Compound, Symmetry, Theory, Imaginary dielectric function ε2 (interband only) at 0.5 eV, Imaginary dielectric function ε2 (interband only) at 0.75 eV, Imaginary dielectric function ε2 (interband only) at 1 eV, Imaginary dielectric function ε2 (interband only) at 1.25 eV, Imaginary dielectric function ε2 (interband only) at 1.5 eV, Imaginary dielectric function ε2 (interband only) at 2 eV
Bi2In6Pd, P-62m, r2SCAN+rVV10, 99, 87, 81, 65, 43, 31
YFeAl2, Cmcm, DFT (r2SCAN), 33, 25, 24, 27, 28, 20